Computed values

crystal & space group & method & result \\
\hline
rhombohedral InSnTe3 & R-3 & HSE06 & calculated minimum vertical gap between the valence and conduction bands 0.96 eV \\
cubic CaCd3Se4 (100) surface & P-43m & r2SCAN+rVV10 & surface formation energy 0.56 J/m^2 \\
rhombohedral Au3K2P2Rb & R-3m & phonons at Γ and the response to a field (r2SCAN+rVV10) & static relative permittivity supplied to AMSET 12.0; effective polar phonon frequency in energy units 15 meV \\
orthorhombic GaO4V & Cmcm & r2SCAN, harmonic & r2SCAN-calculated lowest optical vibrational frequency at Γ (minus sign for imaginary modes) 158 cm⁻¹; r2SCAN maximum zone-center phonon frequency without the nonanalytic correction 963 cm⁻¹; r2SCAN minimum phonon frequency ω_min over cell-doubling modes (< 0 if imaginary) 90 cm⁻¹; frequency of the most unstable phonon mode from r2SCAN (negative, or 0 if all modes are stable) 0 cm⁻¹; highest frequency in the r²SCAN phonon dispersion 1032 cm⁻¹; r²SCAN mean phonon frequency 418 cm⁻¹ \\